Simulation summary

At the optB88-vdW//rev-vdW-DF2 level, HI adsorbed on Mo(110) precovered with 1.1 PhMe per nm² (surface cell area 1.75 nm²) (remark: the same calculation in rev-vdW-DF2 missed its lab check on clean surfaces; an adsorbed state may be short-lived; the clean surface's cell may differ in width) shows a change in adsorption energy from the clean surface (positive if weaker) of 0.05 eV.

At the rev-vdW-DF2 level, Co(acac)2 adsorbed on Si-terminated CoSi2(111) precovered with 2.7 acac per nm² (1.49 nm² cell, acac: acetylacetonate) (remark: this method missed its lab check on clean surfaces; an adsorbed state may be short-lived; the search may have missed a lower arrangement of the layer; it binds differently on the clean surface) shows a change in adsorption energy from the clean surface (positive if weaker) of 1.06 eV.